Calculated properties

optB88-vdW//r2SCAN+rVV10 run on amorphous HfO2 with 6.7 OH/nm², reaction [C6H5N]H* + HfCp(NMe2)3 → [C6H5N]Hf(C5H5)(NMe2)2* + HNMe2 (HfCp(NMe2)3 = (cyclopentadienyl)tris(dimethylamido)hafnium) at a full inhibitor layer of aniline (bound by aniline + OH* → C6H6N* + H2O; 4.2 per nm²), less one molecule per cell,, A = 1.19 nm² per cell (remark: not checked against measurements; an unconfirmed saddle; one patch of a glass that a learned potential made) finished: transition-state energy relative to the separated reactants = 0.63 eV, E_a from the adsorbed state = 1.70 eV
DFT (r2SCAN) run on diamond cubic Si in Fd-3m, Sb on Si's site next to interstitial N, charge 0, Cs symmetry, atom: the defect's N, with 3 Si as neighbours finished: ω_E (stiffest axis, all other atoms clamped) = 908 1/cm, Einstein-oscillator wavenumber ν̃_E for one atom vibrating along its second-stiffest axis in an otherwise rigid lattice = 562 1/cm, Einstein-oscillator wavenumber ν̃_E for one atom vibrating along its axis of smallest force constant in an otherwise rigid lattice = 245 1/cm
RPBE//rev-vdW-DF2 run on TiHNF(ads) → TiHN(ads) + F(ads) on TiN(100) with mixed N/Ti termination (remark: this method puts whole depositions too far uphill) finished: ΔE_rxn (species adsorbed separately) = 1.08 eV
RPBE//rev-vdW-DF2 run on RhCl(CO)2 adsorbed on Si-terminated MnP-type RhSi(011) (axes b < a < c) (remark: the same calculation in rev-vdW-DF2 missed its lab check) finished: chemisorption or physisorption energy (negative if bound) = -2.00 eV, formation energy with Rh(s), CH4(g), H2O(g), HCl(g) and H2(g) as reference species = 2.64 eV
rev-vdW-DF2 run on migration of the H atom deeper into Cu at its (100) surface, 1.7 × 10¹⁴ H atoms/cm², from the preferred adsorption site to the preferred site up to 2.15 Å below the surface finished: overall activation energy (no ZPE) = 1.00 eV, zero-point energy (ZPE) contribution to the activation barrier = 0.05 eV, prefactor of the rate constant at 300 °C = 5.1e+12 s⁻¹
hybrid DFT (HSE06) run on monoclinic (P21/c) Hf0.5Zr0.5O2 with La on 6.25% of the cation sites, Ce on 3.12% of the cation sites and compensating vacancies on 1.56% of the O sites, stress-free, one quasi-random Zr15Hf14La2CeO63 cell finished: ε_r^S (static, mean) = 20.0, lowest eigenvalue of the clamped static dielectric tensor = 17.1, middle principal static relative permittivity at fixed strain = 20.7, maximum principal value of the clamped static dielectric tensor (constant strain) = 22.2
rev-vdW-DF2 run on elementary step O2* → 2O* on the Rh(211) surface (remark: this method missed its lab check; it probably has a faster way to split) finished: activation energy from the adsorbed reactant = 0.23 eV, apparent activation barrier, referenced to the gas-phase reactant = -1.99 eV
a collision-limit estimate on ωB97M-V//PBE0-D3(BJ) run on gas-phase reaction [Y(SiH3)3]2 → 2 Y(SiH3)3 (remark: not checked against measurements) finished: upper-limit estimate of log10(k_∞ / s⁻¹) at T = 200 °C = -16.0, upper-limit estimate of log10(k_∞ / s⁻¹) at T = 300 °C = -9.3, upper-limit estimate of log10(k_∞ / s⁻¹) at T = 400 °C = -4.5
r2SCAN on r2SCAN+rVV10 geometries run on bare, unpassivated (110) RuAl, surface Ru atom (bonded to H, 6 Al and 4 Ru, and to C of the adsorbate; 0.1 Å above the adsorbate-free surface's top heavy atom; one of 2 alike) beside intact adsorbed MgCp2, adsorbate coverage of 1.00 per nm² (remark: partly dissociated, with a bond stretched by over 18%; at best metastable, as a reacted form is lower) finished: ground-state q_Bader(Ru) = -1.71 e, final-state Bader charge of Ru, including the core-hole charge = -1.55 e
HSE06-D3//r2SCAN+rVV10 run on SiMe3(OMe) adsorbed on dried amorphous SiO2, with strained, exposed Si and 1.4 free OH per nm², molecular adsorption, coverage 0.69 nm⁻² (remark: the same calculation in r2SCAN+rVV10 missed its lab check; one small patch, and a learned potential made the glass; the surface is metastable, as it has a lower form) finished: E_slab+ads − E_slab − E_ads,free = -1.53 eV
r2SCAN+rVV10 run on polar orthorhombic (Pca21) ZrO2 with Gd on 6.25% of the cation sites and F on 3.12% of the anion sites, stress-free, one quasi-random Zr30Gd2O62F2 cell finished: effective coordination of Gd atoms = 6.9, mean bond length around Gd = 2.289 Å, effective coordination of Zr atoms = 6.7, mean bond length around Zr = 2.147 Å, effective coordination of O atoms = 3.4, mean bond length around O = 2.150 Å
transition-state theory on r2SCAN+rVV10 run on bare W(110), (cyclopentadienyl)tris(dimethylamido)hafnium adsorbed on a full inhibitor layer of butanethiol (bound by BuSH → C4H9* + S* + ½ H2; 2.7 per nm²), less one molecule per cell,, 1.48 nm² cell (remark: not checked against measurements; with estimated vibrations) finished: activation energy of non-dissociative desorption at 250 °C (Arrhenius) = 1.39 eV, log10 of the pre-exponential factor for molecular desorption in s⁻¹ at 250 °C = 24.0, common logarithm of k_des in s⁻¹ for the molecularly adsorbed species leaving intact at 150 °C = 7.5, common logarithm of k_des in s⁻¹ for the molecularly adsorbed species leaving intact at 250 °C = 10.6, common logarithm of k_des in s⁻¹ for the molecularly adsorbed species leaving intact at 350 °C = 12.8
transition-state theory on PBE0-D3(BJ) with Lindemann falloff run on gas-phase reaction CH3NCHC(CH2)OH → CH2CCHNCH2 + H2O (remark: the same calculation in ωB97M-V missed its lab check on main-group rates) finished: log10 of the rate coefficient in s⁻¹ at 300 °C with N2 as bath gas at 100 Pa = -17.5
HSE06 on r2SCAN geometries run on amorphous indium gallium zinc oxide with an atomic ratio of In:Ga:Zn = 3:1:2, O atom (bonded to 2 In and 2 Zn at 1.94 to 2.63 Å), defect-free, melt-quenched sample 4 (remark: such values missed their lab check; a learned potential made the glass) finished: oxygen-17 quadrupolar coupling C_Q = -2.76 MHz
ωB97M-V/C-PCM//B3LYP-D4 with no outer waters run on the aqueous equilibrium [Hf(HO2)(O2)(OH)3(H2O)]²⁻ + H2O2 ⇌ [Hf(HO2)2(O2)(OH)2]²⁻ + 2 H2O, ligand, in any protonation state: peroxide (remark: not checked against measurements, and ωB97M-V/SMD's mean absolute error on binding constants is 8.1 log units) finished: log K at 25 °C = 3.9
r2SCAN-D4//ωB97X-D3(BJ) run on the gas-phase dissociative electron attachment e⁻ + SnH2(NH2) → SnH(NH2) + H⁻ (remark: not checked against measurements) finished: thermodynamic threshold energy at 0 K = 0.91 eV